First-principles data

Q: What does PET-OMAD-S (machine-learned potential) give for a (100)-oriented ordered Si₀.₅Ge₀.₅ surface (Pmma) (5.9 Å thick hydrogen-passivated film)?
A: The surface energy referenced to the bulk and molecular H₂ is 0.218 J m-2.

Q: What does PBEsol give for a (110)-oriented Ge-IV surface (7.4 Å thick hydrogen-passivated film)?
A: The surface energy referenced to the bulk and molecular H₂ is 0.414 J m-2.

Task: estimate the PBE result for a (10-10)-oriented 2H-SiC surface (8.0 Å thick hydrogen-passivated film) (remark: doubtful: it includes the strain energy of another functional's geometry).
Answer: surface energy referenced to the bulk and molecular H₂ -0.071 J m-2

Task: estimate the LDA result for a (100)-oriented ordered Ge₀.₂Si₀.₈ surface (C2/m) (11.3 Å thick hydrogen-passivated film) (remark: doubtful: it includes the strain energy of another functional's geometry).
Answer: surface energy referenced to the bulk and molecular H₂ 0.029 J m-2

Q: What does LDA give for a (100)-oriented GeSi₅ surface (Imm2) (7.8 Å thick hydrogen-passivated film) (remark: doubtful: it includes the strain energy of another functional's geometry)?
A: The surface energy referenced to the bulk and molecular H₂ is 0.063 J m-2.

Q: What does MACE-MPA-0 (machine-learned potential) give for a (11-20)-oriented 2H-Si surface (9.6 Å thick hydrogen-passivated film)?
A: The surface energy referenced to the bulk and molecular H₂ is 0.026 J m-2.

Q: What does PET-OMAD-S (machine-learned potential) give for a (11-20)-oriented Si₃Ge₂Sn surface (P3m1) (4.0 Å thick hydrogen-passivated film)?
A: The surface energy referenced to the bulk and molecular H₂ is 0.189 J m-2.

Q: What does PET-OMAD-S (machine-learned potential) give for a (010)-oriented ordered Si₀.₇₅Ge₀.₂₅ surface (Cc) (6.7 Å thick hydrogen-passivated film)?
A: The surface energy referenced to the bulk and molecular H₂ is 0.152 J m-2.

Q: What does PET-OMAD-S (machine-learned potential) give for a (11-20)-oriented ordered Sn₀.₅Ge₀.₅ surface (R-3m) (6.6 Å thick hydrogen-passivated film)?
A: The surface energy referenced to the bulk and molecular H₂ is 0.297 J m-2.

Task: estimate the PBE result for a (11-20)-oriented SnSi₂Ge₃ surface (P3m1) (6.1 Å thick hydrogen-passivated film).
Answer: surface energy referenced to the bulk and molecular H₂ 0.217 J m-2

Task: estimate the LDA result for the (100) surface of SiSn (Imm2) (6.3 Å film, hydrogen-capped) (remark: doubtful: it includes the strain energy of another functional's geometry).
Answer: surface energy referenced to the bulk and molecular H₂ 0.078 J m-2

Task: estimate the PET-OMAD-S (machine-learned potential) result for the (11-20) surface of SnSi5 (P3m1) (6.0 Å film, hydrogen-capped).
Answer: surface energy referenced to the bulk and molecular H₂ 0.111 J m-2

Task: estimate the PET-MAD-S 1.6 (machine-learned potential) result for a (010)-oriented ordered Sn₀.₂₅Si₀.₇₅ surface (Fmm2) (19.2 Å thick hydrogen-passivated film).
Answer: surface energy referenced to the bulk and molecular H₂ 0.390 J m-2

Task: estimate the LDA result for the (100) surface of Si3GeSn2 (Imm2) (6.2 Å film, hydrogen-capped) (remark: doubtful: it includes the strain energy of another functional's geometry).
Answer: surface energy referenced to the bulk and molecular H₂ 0.210 J m-2

Q: What does PBEsol give for the (111) surface of diamond (C) (16.4 Å thick hydrogen-passivated film)?
A: The surface energy referenced to the bulk and molecular H₂ is -0.946 J m-2.

Q: What does PBEsol give for the (11-20) surface of Sn2GeSi (R3m) (4.3 Å film, hydrogen-capped)?
A: The surface energy referenced to the bulk and molecular H₂ is 0.350 J m-2.

Q: What does PBEsol give for a (11-20)-oriented Ge₂Si surface (P3m1) (7.9 Å thick hydrogen-passivated film)?
A: The surface energy referenced to the bulk and molecular H₂ is 0.286 J m-2.